Simulation summary

| Compound | Symmetry | System | Functional | Au Mössbauer ΔEQ [mm/s] | Main component Vzz of the EFG tensor at Au [×10²¹ V/m²] | Quadrupole asymmetry parameter for gold |
|---|---|---|---|---|---|---|
| TaV2Au2 | I4/mmm | 197Au Mössbauer spectrum | r2SCAN meta-GGA | -1.17 | -11.0 | 0.06 |